Computed values

MACE-MPA-0 (machine-learned potential) predicts that RbCuAg2TeSe (space group Cm) has a mean atomic volume of 33.6 Å³/atom.

PET-MAD-S 1.6 (machine-learned potential) predicts that LuTeF (space group R-3m) has an elastic stiffness constant C44 of 18.83 GPa, a Poisson's ratio (Hill) of 0.301, a polycrystalline longitudinal elastic wave velocity v_l of 3.662 km/s, a transverse elastic wave velocity in the polycrystal of 1.952 km/s and a Debye temperature Θ_D from the average sound velocity of 228.5 K.

PBEsol gives Pb4HgTeSe4 (space group I4/m) an incompressibility of 52 GPa.

PBEsol predicts that Hf2LiIn (space group P4/mmm) (remark: without LO-TO splitting) has a highest optical phonon frequency at Γ of 446 cm⁻¹.

PBEsol predicts that RhNi2Mg3 (space group P4/mmm) has a mean atomic volume of 14.0 Å³/atom.

PBEsol predicts that ZnScZr2 (space group P4mm) (lattice parameters set to MgScZr2 values) has a bulk resistivity at room temperature of 91.0 micro-ohm cm.

PBEsol gives Cd2Al2O5 (space group R3m) an electron band mass of 0.21 m0.

r2SCAN predicts that ZnHfN2 (space group P3m1) (at p = 20 GPa) has a cell length a of 3.155 Å, a c lattice constant of 5.126 Å, a mass per unit volume of 10.21 g/cm3, a mean nearest-neighbour distance of 1.967 Å, a shortest Zn nearest-neighbour distance of 1.871 Å and a longest Zn–X distance (X = first-shell neighbor) of 2.065 Å.